First-principles data

We ran r²SCAN + transition-state theory on O-site vacancy in amorphous quaternary In–Ga–Zn–O, In:Ga:Zn = 4:2:3 (simulation cell of 168 atoms, sample ID 2) (remark: a learned potential made the glass; not checked against measurements) and found that its lg(D / cm² s⁻¹) at 100 °C, Fermi level at E_C, with trapping at charge 0 is -15.1, its lg(D / cm² s⁻¹) at 200 °C, Fermi level at E_C, with trapping at charge 0 is -12.1, its lg(D / cm² s⁻¹) at 300 °C, Fermi level at E_C, with trapping at charge 0 is -10.2 and its lg(D / cm² s⁻¹) at 400 °C, Fermi level at E_C, with trapping at charge 0 is -8.9.